{"compound": "Mn₂MoO₅", "space_group": "I4₁/amd", "method": "r²SCAN", "computed least direct gap [eV]": 0.86}
{"compound": "ScAlP", "space_group": "Cmcm", "method": "a learned potential, on a structure that the potential relaxed and DFT didn't", "volume by a learned potential, on a structure that it relaxed and DFT didn't [Å³ per atom]": 16.34, "formation energy by a learned potential, on a structure that it relaxed and DFT didn't [eV per atom]": -0.860, "energy above rivals by a learned potential, on a structure that it relaxed and DFT didn't [meV per atom]": 238}